formula	space group	system	method	remark	result	experiment
painite (CaAl9ZrO15(BO3))	-	temp. 300 K	r²SCAN	-	lattice thermal conductivity along the a axis 5.4 W/m-K; lattice thermal conductivity κl in the b direction 5.4 W/m-K; phonon thermal conductivity parallel to c 8.3 W/m-K	-
Na4FePtO6	C2	temp. 300 K	r2SCAN+U	-	lattice thermal conductivity along the a axis 6.2 W/m-K; lattice thermal conductivity κl in the b direction 5.3 W/m-K; phonon thermal conductivity parallel to c 4.3 W/m-K	-
ScSeS	P-1	temp. 600 K	r²SCAN	-	phononic part of the thermal conductivity 1.4 W/m-K; lattice contribution to thermal conductivity in the isotopically pure limit 1.4 W/m-K; polycrystalline lattice thermal conductivity (100 nm grain size) 1.3 W/m-K; lattice contribution to the thermal diffusivity 0.75 mm²/s; constant-volume heat capacity 1.89 MJ/(m³ K); anharmonic phonon line width in % of frequency (heat-capacity-weighted average) 6.0	-
In4Sn3O12	P1	temp. 600 K	r²SCAN	-	phononic part of the thermal conductivity 2.1 W/m-K; lattice contribution to thermal conductivity in the isotopically pure limit 2.1 W/m-K; polycrystalline lattice thermal conductivity (100 nm grain size) 1.8 W/m-K; lattice contribution to the thermal diffusivity 0.66 mm²/s; constant-volume heat capacity 3.17 MJ/(m³ K); anharmonic phonon line width in % of frequency (heat-capacity-weighted average) 7.2	-
silver gallium ditelluride	I-42d	temp. 300 K	r2SCAN+rVV10	-	phononic part of the thermal conductivity 1.6 W/m-K; lattice contribution to thermal conductivity in the isotopically pure limit 1.6 W/m-K; polycrystalline lattice thermal conductivity (100 nm grain size) 1.0 W/m-K; lattice contribution to the thermal diffusivity 1.2 mm²/s; constant-volume heat capacity 1.33 MJ/(m³ K); anharmonic phonon line width in % of frequency (heat-capacity-weighted average) 3.3	thermal conductivity = 1 W/(m K) (chalcopyrite, 300 K)
beta-beryllium monoxide	-	temp. 300 K	r²SCAN	-	lattice thermal conductivity along the a axis 160 W/m-K; lattice thermal conductivity κl in the b direction 160 W/m-K; phonon thermal conductivity parallel to c 300 W/m-K	BeO (P63mc): thermal conductivity = 270 W/(m K) (ceramic, 323 K, 99.5% BeO); BeO (bromellite, P63mc): thermal conductivity = 370 W/(m K) (in the basal plane)
BaCaMgSb2	Cmc21	temp. 300 K	r2SCAN+rVV10	-	lattice thermal conductivity along the a axis 2.8 W/m-K; lattice thermal conductivity κl in the b direction 2.0 W/m-K; phonon thermal conductivity parallel to c 1.7 W/m-K	-
Ca2AlVO5	Cm	temp. 300 K	r2SCAN+U	-	lattice thermal conductivity along the a axis 4.3 W/m-K; lattice thermal conductivity κl in the b direction 3.2 W/m-K; phonon thermal conductivity parallel to c 4.4 W/m-K	-
Hg2SnSiP4	I-4	at 300 K	r²SCAN	-	phononic part of the thermal conductivity 2.1 W/m-K; lattice contribution to thermal conductivity in the isotopically pure limit 2.1 W/m-K; polycrystalline lattice thermal conductivity (100 nm grain size) 1.1 W/m-K; lattice contribution to the thermal diffusivity 1.3 mm²/s; constant-volume heat capacity 1.58 MJ/(m³ K); anharmonic phonon line width in % of frequency (heat-capacity-weighted average) 1.4	-
MnAl2TiO6	R3	temp. 600 K	r2SCAN+U	-	phononic part of the thermal conductivity 4.9 W/m-K; lattice contribution to thermal conductivity in the isotopically pure limit 4.9 W/m-K; polycrystalline lattice thermal conductivity (100 nm grain size) 3.8 W/m-K; lattice contribution to the thermal diffusivity 1.3 mm²/s; constant-volume heat capacity 3.94 MJ/(m³ K); anharmonic phonon line width in % of frequency (heat-capacity-weighted average) 3.9	-
indium(II) sulfide	Pnnm	temp. 300 K	r²SCAN	-	phononic part of the thermal conductivity 6.1 W/m-K; lattice contribution to thermal conductivity in the isotopically pure limit 6.1 W/m-K; polycrystalline lattice thermal conductivity (100 nm grain size) 3.3 W/m-K; lattice contribution to the thermal diffusivity 4.0 mm²/s; constant-volume heat capacity 1.55 MJ/(m³ K); anharmonic phonon line width in % of frequency (heat-capacity-weighted average) 1.7	-
Cu3MgFe2O8	R-3m	temp. 300 K	r2SCAN+U	metallic, and in good metals electrons carry most of the heat; the lattice part leaves out scattering by electrons, so may be too high	phononic part of the thermal conductivity 10 W/m-K; lattice contribution to thermal conductivity in the isotopically pure limit 10 W/m-K; polycrystalline lattice thermal conductivity (100 nm grain size) 6.6 W/m-K; lattice contribution to the thermal diffusivity 3.2 mm²/s; constant-volume heat capacity 3.18 MJ/(m³ K); anharmonic phonon line width in % of frequency (heat-capacity-weighted average) 2.3	-
lanthanum disulphide	Pnma	temp. 600 K	r²SCAN	-	phononic part of the thermal conductivity 1.5 W/m-K; lattice contribution to thermal conductivity in the isotopically pure limit 1.5 W/m-K; polycrystalline lattice thermal conductivity (100 nm grain size) 1.3 W/m-K; lattice contribution to the thermal diffusivity 0.85 mm²/s; constant-volume heat capacity 1.74 MJ/(m³ K); anharmonic phonon line width in % of frequency (heat-capacity-weighted average) 4.1	-
RbLaSe4	P4/nbm	at 300 K	r2SCAN+rVV10	-	phononic part of the thermal conductivity 1.4 W/m-K; lattice contribution to thermal conductivity in the isotopically pure limit 1.4 W/m-K; polycrystalline lattice thermal conductivity (100 nm grain size) 1.1 W/m-K; lattice contribution to the thermal diffusivity 1.0 mm²/s; constant-volume heat capacity 1.34 MJ/(m³ K); anharmonic phonon line width in % of frequency (heat-capacity-weighted average) 2.6	-
ZrVO4F	C2/m	temp. 300 K	r²SCAN	-	lattice thermal conductivity along the a axis 3.1 W/m-K; lattice thermal conductivity κl in the b direction 2.4 W/m-K; phonon thermal conductivity parallel to c 2.9 W/m-K	-
BaPr2PdO5	P4/mbm	temp. 300 K	r²SCAN	-	phononic part of the thermal conductivity 2.8 W/m-K; lattice contribution to thermal conductivity in the isotopically pure limit 2.8 W/m-K; polycrystalline lattice thermal conductivity (100 nm grain size) 2.3 W/m-K; lattice contribution to the thermal diffusivity 1.2 mm²/s; constant-volume heat capacity 2.29 MJ/(m³ K); anharmonic phonon line width in % of frequency (heat-capacity-weighted average) 2.9	-